Computed values

atomic W adsorbed on Si-terminated tetragonal WSi2(112) precovered with 4.8 CH per nm² (1.24 nm² cell) was studied in rev-vdW-DF2 (remark: the layer rearranges into a higher form than its reference, and a lower one may exist), where its d_min(W–Si), adsorbate W to surface Si equals 2.47 Å and its d_min(W_ads-W_surf) equals 3.07 Å.